DFT results

low-density a-InGaZnO4 model with ρ = 5.53 g·cm⁻³, O atom (bonded to 2 Ga and 1 Zn; 3.12 Å from the defect) at an O vacancy (charge 0; the missing O was bonded to 1 In and 2 Ga; nearest metals Ga at 1.6 Å, In at 1.7 Å, Ga at 2.5 Å, Zn at 3.0 Å and Ga at 3.5 Å) | r²SCAN (remark: such values missed their lab check; a learned potential made the glass) | nuclear quadrupole coupling constant C_Q of ¹⁷O 5.00 MHz | η_Q 0.78